Formula, Space group, Theory, Shear modulus μ [GPa], Elastic modulus [GPa], Poisson's ratio, Volumetric mass density [g/cc], Modulus of hydrostatic compression [GPa], Ranganathan–Ostoja-Starzewski anisotropy index, lab value
In6MgBa2, P-3m1, DFT (r2SCAN), 20.2, 51.5, 0.27, 6.12, 37.8, 0.19, -
V2NbS6, C2/m, r²SCAN+rVV10, 22.3, 55.3, 0.24, 3.76, 31.7, 6.9, -
CuBaN, C2/c, DFT (r2SCAN), 22.6, 60.1, 0.33, 5.76, 57.9, 0.09, -
Sc4AuC3, P63/mmc, DFT (r2SCAN), 56.1, 146, 0.30, 5.76, 121, 0.01, -
ilmenite-type cadmium metatitanate, -, DFT (r2SCAN), 56.7, 153, 0.35, 5.85, 167, 0.95, "density = 5.8 g/cm³ (ilmenite); CdTiO3 (perovskite, Pnma): shear modulus = 98 GPa (isotropic aggregate value); CdTiO3 (phase not stated): bulk modulus = 214 GPa"
Zn2Ag3Y, P6_3/mmc, DFT (r2SCAN), 25.4, 69.2, 0.36, 8.07, 79.9, 0.18, -
Ca2Cu2Sn, Immm, DFT (r2SCAN), 29.8, 76.3, 0.28, 4.95, 56.6, 0.69, -
InTi5Sb2, I4/mcm, DFT (r2SCAN), 65.5, 166, 0.27, 6.66, 120, 0.30, -
Mn3FeP4O16, Pm, r²SCAN+U, 40.4, 96.8, 0.20, 3.62, 53.0, 1.8, -
XeF3, P2_1/c, r²SCAN+rVV10, 8.6, 22.0, 0.28, 4.42, 16.8, 0.95, -
Lu2WO6, P2/c, DFT (r2SCAN), 85.5, 221, 0.29, 9.75, 178, 0.20, -
BaSrIn6, P-6m2, DFT (r2SCAN), 7.0, 19.5, 0.40, 6.17, 29.9, 5.6, -
La7GeBi2N2, I4/mmm, r²SCAN+rVV10, 33.5, 85.8, 0.28, 7.42, 65.0, 0.41, -
SrPtWO6, P312, DFT (r2SCAN), 40.9, 108, 0.33, 7.34, 93.9, 0.75, -
WIr2, Pnma, DFT (r2SCAN), 209, 527, 0.26, 21.5, 369, 0.03, -
IrRuCaGe2, I-4m2, DFT (r2SCAN), 65.6, 167, 0.27, 8.83, 121, 0.26, -